Calculated properties

Calculations on the Si²⁺–O–Si³⁺ diffusion path of N across bridge 19 (Si–O–Si = 148°) at the -1.2%-strained Si(001)–SiO₂ interface (model B) with PET-MAD (a learned potential) yield a formation energy with the atom's chemical potential taken in crystalline Si of 3.27 eV and an energy after the jump minus energy before of -0.190 eV. Calculations on Si migration along Si³⁺–O–Si⁴⁺ at the Si(110)/SiO₂ interface under -0.1% strain (model A, crossing 1, Si–O–Si angle 125°) with r2SCAN (CP2K, on a learned potential's structure) yield a formation energy with the atom's chemical potential taken in crystalline Si of 3.09 eV, an energy after the jump minus energy before of 0.308 eV and a migration barrier of 0.358 eV. Calculations on germanium diffusing by the O-Si⁴⁺-O route where SiO₂ meets the Si(001) substrate (interface model A, around site 18, Si-O-Si bridging angles 144° and 154°) with r2SCAN (CP2K, relaxed, test path: True) yield a formation energy with the atom's chemical potential taken in crystalline Si of 2.79 eV and a migration barrier of 1.38 eV. With PET-MAD (a learned potential), we obtain for platinum diffusing by the O-Si⁴⁺-O route where SiO₂ meets the Si(001) substrate (interface model A, around site 1, Si-O-Si bridging angles 118° and 132°) a formation energy with the atom's chemical potential taken in crystalline Si of 3.34 eV and a migration barrier of 1.17 eV. Calculations on the Si⁰–Si²⁺–O diffusion pathway for arsenic at the interface between (111) silicon and SiO₂ (model A, entry 8: Si–Si = 2.41 Å, Si–O–Si = 130°) subjected to -2.0% strain with HSE06 (VASP, on relaxed structures, mesh: 4) yield a formation energy with the atom's chemical potential taken in crystalline Si of 2.26 eV and an energy after the jump minus energy before of 0.873 eV. With PET-MAD (a learned potential), we obtain for Pb hopping along O-Si⁴⁺-O at a Si(001)/SiO2 interface, model A (around 8: Si-O-Si 134° and 125°) at +4.0% strain a formation energy with the atom's chemical potential taken in crystalline Si of 2.54 eV and an energy after the jump minus energy before of -0.627 eV. With r2SCAN (VASP, relaxed, force limit: 0.01), we obtain for C hopping along Si⁰-Si³⁺-O at a Si(110)/SiO2 interface, model A (entry 8: Si-Si 2.34 Å, Si-O-Si 134°) at -6.0% strain a formation energy with the atom's chemical potential taken in crystalline Si of 0.3 eV and an energy after the jump minus energy before of 4.16 eV. Calculations on N hopping along C(for Si⁴⁺)-O-Si⁴⁺ in amorphous SiO2, model A (across 1: Si-O-Si 119°) with HSE06 (CP2K, on a learned potential's structure) yield a formation energy with the atom's chemical potential taken in crystalline Si of 1.54 eV, an energy after the jump minus energy before of 0.934 eV and a migration barrier of 3.24 eV. With PET-MAD (a learned potential), we obtain for Ar hopping along Si⁰-Si²⁺-O at a Si(001)/SiO2 interface, model A (entry 15: Si-Si 2.34 Å, Si-O-Si 138°) a formation energy with the atom's chemical potential taken in crystalline Si of -1.29 eV and a migration barrier of 0.285 eV. With HSE06 hybrid DFT, we obtain for the model E Si(110)/SiO₂ interface with B jumping along Si³⁺-O-Si³⁺ (bridge 21, Si-O-Si = 139°) a formation energy with the atom's chemical potential taken in crystalline Si of 3.14 eV and an energy after the jump minus energy before of -0.170 eV. Calculations on Cs hopping along NH(for O)-Si⁴⁺-O in amorphous SiO2, model A (around 116: Si-O-Si 154° and 141°) with PET-MAD (a learned potential) yield a formation energy with the atom's chemical potential taken in crystalline Si of -8.93 eV and a migration barrier of 4.26 eV. With r2SCAN (VASP, relaxed, arrangements: 3, mesh: 4), we obtain for C migrating along Ge-Si¹⁺-O (Ge substituting for Si⁰) at the Si(110)/SiO₂ interface (model C, entry 47, Si-Si bond length 2.35 Å, Si-O-Si bond angle 141°) under -2.0% strain a formation energy with the atom's chemical potential taken in crystalline Si of 1.88 eV and an energy after the jump minus energy before of 1.97 eV.